NiTi (space group P21/m), (100) surface, 8.4 Å film | PET-MAD-S 1.6 (machine-learned potential) (remark: doubtful: the cell isn't fully relaxed) | surface energy σ: 2.45 J m⁻²
VMnFeGa (space group F4̄3m, no. 216), (110)-oriented surface, film thickness 6.0 Å | PET-OMat-S (machine-learned potential) | surface energy σ: 2.12 J m⁻²
Sr₂CN₂F₂ (space group P3̄m1, no. 164), (112̄0)-oriented surface, film thickness 10.0 Å | LDA | surface energy σ: 0.68 J m⁻²
RaMg₂S₃ (space group Immm, no. 71), (010)-oriented surface, film thickness 5.2 Å | r²SCAN | surface energy σ: 0.42 J m⁻²